Computed values

Compound & Case & Method & Remark & Result \\
\hline
amorphous In-Ga-Zn oxide (In:Ga:Zn = 2:1:3) & Zn atom (bonded to 4 O and 1 H; to 5 O without the defect; 1.69 Å from the defect) at interstitial H (charge -1; as H on metal; nearest metals Zn at 1.7 Å, Zn at 1.7 Å, Zn at 2.5 Å, Zn at 2.7 Å and In at 3.0 Å) & r2SCAN meta-GGA & such values missed their lab check; a learned potential made the glass; usually not the lowest form at this charge; includes a lasting rearrangement of the glass & C_Q (e²qQ/h) of ⁶⁷Zn -10.7 MHz; asymmetry parameter η of the electric field gradient tensor 0.47 \\
amorphous In-Ga-Zn oxide (In:Ga:Zn = 1:3:6) & Zn atom (bonded to 4 O; 2.84 Å from the defect) at interstitial H (charge +1; as a hydroxyl; nearest metals Zn at 2.3 Å, Zn at 2.4 Å, Zn at 2.5 Å, Ga at 2.8 Å and Zn at 2.8 Å) & HSE06 on r2SCAN geometries & such values missed their lab check; a learned potential made the glass & C_Q (e²qQ/h) of ⁶⁷Zn -17.7 MHz \\
amorphous GaZnO_x (Ga/Zn = 1/2) & Zn atom (bonded to 5 O; to 4 O without the defect; 3.82 Å from the defect) at interstitial H (charge -1; as H on metal; nearest metals Ga at 1.6 Å, Zn at 1.7 Å, Zn at 2.8 Å, Ga at 3.1 Å and Zn at 3.4 Å) & HSE06 on r2SCAN geometries & such values missed their lab check; a learned potential made the glass; usually not the lowest form at this charge; includes a lasting rearrangement of the glass & C_Q (e²qQ/h) of ⁶⁷Zn 18.3 MHz \\
amorphous Ga-Zn oxide (Ga:Zn = 1:5) & Zn atom (bonded to 4 O; 3.82 Å from the defect) at interstitial H (charge -1; as a hydroxyl; nearest metals Zn at 2.3 Å, Zn at 2.5 Å, Zn at 2.8 Å, Zn at 3.0 Å and Zn at 3.4 Å) & HSE06 on r2SCAN geometries & such values missed their lab check; a learned potential made the glass; metals trap two of the electrons, and in HSE06 such forms are almost never as stable as charge +1; includes a lasting rearrangement of the glass & C_Q (e²qQ/h) of ⁶⁷Zn -19.6 MHz \\